Computed values

formula & symmetry & system & method & remark & result \\
\hline
CrIr$_{3}$ intermetallic & No. 194 & - & r2SCAN & doubtful & orbital moment of the most magnetic element 0.071 μB \\
Hf$_{2}$FeCo intermetallic & No. 123 & - & PBEsol & - & orbital moment of the most magnetic element 0.009 μB \\
NbCo$_{3}$ intermetallic & No. 139 & at 6 GPa & optPBE-vdW & - & orbital moment of the most magnetic element 0.027 μB \\
CrFe$_{5}$Pd$_{2}$ intermetallic & No. 139 & - & rVV10 & doubtful & orbital moment of the most magnetic element -0.014 μB; Poisson's ratio (Hill average) 0.229; longitudinal speed of sound in a polycrystal 4.875 km/s; transverse speed of sound in a polycrystal 2.892 km/s; elastic Debye temperature 408.9 K \\